Pb₃S₂Se(110) (space group I4/mmm) (6.0 Å thick film) was studied in PET-OMAD-S (machine-learned potential), where its surface energy σ equals 0.17 J m⁻².
MoN₂Ru (space group P6₃/mmc) was studied in r2SCAN, where its unit-cell edge length a equals 2.878 Å and its unit cell dimension c equals 11.10 Å.